Calculated properties

Formula & Case & Theory & Remark & Energy relative to the unstrained cell [meV/atom] & Mean in-plane stress, positive in tension [GPa] \\
\hline
corundum-type vanadium(III) oxide & +0.5% biaxial strain in the (11-20) plane & PBEsol & doubtful & 0.532 & 2.082 \\